DFT results

CuSi₂P₃ (space group Cc), arsenic substitutional on phosphorus (site 2 of 3), substitution level 1/18 by HSE (remark: doubtful: the cell isn't fully relaxed) → energy of substitution 0.30 eV
SiO2 (space group Pmma), F substituting for O (site 2 of 4), 1 in 24 by r2SCAN+D4 (remark: doubtful: the cell's symmetry or starting geometry may have kept it from a lower structure) → energy of substitution 3.56 eV
MgCu₂SnSe₄ (space group Pmn2₁), zinc substitutional on copper, substitution level 1/8 by HSE → energy of substitution 0.23 eV
Yb₂Pd₂In (space group P4/mbm), lead substitutional on indium, substitution level 1/6 by DFT-LDA → energy of substitution 0.21 eV